At the RPA@PBEsol level, TiMnCo<sub>4</sub> [No. 216] (remark: doubtful: it includes the strain energy of another functional's geometry) shows an enthalpy of formation of -0.19 eV per atom.
At the PET-OMAD-S+D3(BJ) (machine-learned potential) level, K<sub>2</sub>AuCuSe<sub>2</sub> [No. 12] shows an enthalpy of formation of -0.58 eV per atom.